First-principles data

Within r2SCAN+D4, the (11-20) surface of Ba2AuO2Br in R-3m (6.4 Å film) is found to have an electron affinity of 1.49 eV.